We ran HSE06+D3(BJ) on a sheet of 1T-TaTe2 in P-3m1, no. 164 (layer number N = 1) and found that its density of states within about 0.2 eV of the Fermi energy is 0.605 states/eV per atom.
We ran DFT-r2SCAN on the (11-20) surface of Be6NiZn in R-3m (9.2 Å film) and found that its density of states within about 0.2 eV of the Fermi energy is 0.266 states/eV per atom.
When the Cu1 Ir1 Ti4(110) surface in P4/mmm, no. 123 (thickness t = 4.2 Å) is calculated with DFT-HSE06, the density of states within about 0.2 eV of the Fermi energy is 0.720 states/eV per atom.
We ran HISS on Ba2 Ir1 Ni1 Zn6 in R-3m, no. 166 and found that its density of states within about 0.2 eV of the Fermi energy is 0.197 states/eV per atom.